{"formula": "K2ScSi4O10F", "sg": "#87", "xc": "r2SCAN shifted to the HSE06 gap", "direct absorption edge (α = 1 μm⁻¹) [eV]": 7.31, "calculated absorption onset relative to the band gap [eV]": 0.75, "direct absorption edge (α = 10 μm⁻¹) [eV]": 7.75, "589 nm absorption coefficient due to k-conserving transitions [per μm]": 0.00, "ideal solar cell efficiency for a 0.5 μm thick absorber with direct absorption only [%]": 0.0}